First-principles data

- Zr2TaC3 in I4/mmm, dilute Ge solute: DFT-r2SCAN C-site substitutional solution enthalpy of Ge 1.89 eV, ΔH<sub>sol</sub>(Ge on C site) at saturation 2.60 eV, Ge_C defect relaxation volume ΔV<sub>rel</sub> 12.8 Å3